First-principles data

slab model of the monoclinic Hf0.5Zr0.5O2 (001) surface (P21/c, free-standing, 6 cation layers), layer-ordered Hf/Zr, (2×1) surface cell, no adsorbates, 2 Dy on Hf sites with 1 O vacancy per 53 Å² cell, dopants one cation layer below the surface on the face with the lower pre-doping vacuum level by PBEsol on r2SCAN+rVV10 geometries (remark: the same calculation in r2SCAN+rVV10 missed its lab check) -> energy change on moving Dy from the film's middle to the site, negative if favorable -0.146 eV per Dy